First-principles data

[r2SCAN] AlFe5 (space group C2/m, monoclinic): ρ = 7.05 g/cm³, decomposition energy ΔE_d (compound minus competing phases) = 38 meV/atom, energy of cohesion = 4.59 eV per atom, D(E_F) = 0.65 per eV per atom